Computed values

We ran r²SCAN on SrNi2Ge in P63/mmc and found that its formation energy from the elements is -0.41 eV per atom. We ran GGA-PBE on Dy3O4Br in Cmcm, No. 63 and found that its cell volume per atom is 17.6 Å³ per atom. We ran HSE on ThI3Br in P41, No. 76 and found that its theoretical E_gap is 2.94 eV. When Os5Ru2B4 in R-3m, No. 166 is calculated with r²SCAN, the cell volume per atom is 11.2 Å³ per atom. When P2S16 in Cm, No. 8 is calculated with r2SCAN+D4, the crystallographic density Dx is 1.83 g/cm3 and the decomposition energy ΔEd (compound minus competing phases) is 152 meV per atom. When PtGdSi in Pnma, No. 62 is calculated with GGA-PBE, the formation energy from the elements is -1.15 eV per atom. We ran r²SCAN on GdSc2GaAl in P42nm and found that its formation energy from the elements is -0.46 eV per atom. When IrEuNaH6 in F-43m, No. 216 is calculated with r²SCAN, the formation energy from the elements is -0.64 eV per atom. When NaAs in P212121 is calculated with r2SCAN+rVV10, the cell volume per atom is 23.6 Å³ per atom. We ran GGA-PBE on LuB2C in Pbam and found that its formation energy from the elements is -0.53 eV per atom. When Ba2BiCoO6 in C2/m is calculated with r²SCAN, the theoretical E_gap is 0.40 eV. When BiEu2KO in P4/mmm, No. 123 is calculated with r²SCAN, the formation energy from the elements is -1.62 eV per atom.